Task: estimate the SCAN result for Ni3ZnN (space group Pm-3m) (on the lattice of Mn3ZnN).
Answer: N(E) within ~0.2 eV of EF 0.700 states/eV per atom and maximum local spin moment 0.000 μB